DFT results

Calculations on Y<sub>La</sub> (site 2 of 2) in rhombohedral La<sub>6</sub>IrCoPt<sub>2</sub> (R3) (1-in-24 replacement) with HSE12s yield an electronic DOS in a window of about ±0.4 eV centered on the Fermi energy of 0.657 states/eV per atom.
Calculations on neutral V<sub>Pd</sub> in tetragonal Sc<sub>2</sub>PdAu (P4/mmm) (32-atom supercell) with PBEsol yield an electronic DOS in a window of about ±0.4 eV centered on the Fermi energy of 0.827 states/eV per atom.
Calculations on monoclinic Ca<sub>3</sub>SnGe<sub>5</sub>P<sub>6</sub> (Cm) with HSE06 yield an electronic DOS in a window of about ±0.4 eV centered on the Fermi energy of 0.073 states/eV per atom.
Calculations on neutral V<sub>Hf</sub> (13-fold site) in trigonal Hf<sub>6</sub>IrSb<sub>2</sub> (P31m) (27-atom supercell) with r2SCAN yield an electronic DOS in a window of about ±0.4 eV centered on the Fermi energy of 0.709 states/eV per atom.
Calculations on orthorhombic La<sub>4</sub>Ni<sub>3</sub>Sb<sub>8</sub> (Fmm2) with HSEsol yield an electronic DOS in a window of about ±0.4 eV centered on the Fermi energy of 0.378 states/eV per atom.
Calculations on tetragonal La<sub>2</sub>Ni<sub>2</sub>Pd<sub>4</sub>B (I4/mmm) with MVS yield an electronic DOS in a window of about ±0.4 eV centered on the Fermi energy of 0.406 states/eV per atom.
With HSE06, we obtain for neutral Ni<sub>Co</sub> (next to 7 Co and 5 Ni) in hexagonal Co<sub>4</sub>Ni<sub>3</sub> (P6<sub>3</sub>/m) (28-atom supercell) (remark: doubtful: the cells may be in different spin or electronic states, so their differences needn't come from the stated change) an electronic DOS in a window of about ±0.4 eV centered on the Fermi energy of 0.224 states/eV per atom, a near-E<sub>F</sub> spin polarization of -3.74 %, a total magnetic moment per cell of 40.92 Bohr magnetons and a maximum site-projected spin moment of 2.163 Bohr magnetons.
Calculations on a neutral Pd vacancy in Zr3PdZn2 (P4/mmm) (24-atom cell) with PBEsol yield an electronic DOS in a window of about ±0.4 eV centered on the Fermi energy of 0.808 states/eV per atom.
Calculations on 1T-zirconium ditelluride with HSE12s yield an electronic DOS in a window of about ±0.4 eV centered on the Fermi energy of 0.170 states/eV per atom.
With r2SCAN+D3(BJ), we obtain for a neutral In-on-Ag antisite in AgInGa2 (P4/mmm) (32-atom cell) an electronic DOS in a window of about ±0.4 eV centered on the Fermi energy of 0.341 states/eV per atom.
Calculations on Ba<sub>La</sub> (13-fold site) in trigonal La<sub>6</sub>CoTe<sub>2</sub> (P31m) (1-in-18 replacement) with PBEsol yield an electronic DOS in a window of about ±0.4 eV centered on the Fermi energy of 1.043 states/eV per atom.
With LDA, we obtain for neutral H<sub>i</sub> in tetragonal Ni<sub>5</sub>InTe (P4/mmm) (28-atom supercell) an electronic DOS in a window of about ±0.4 eV centered on the Fermi energy of 0.633 states/eV per atom.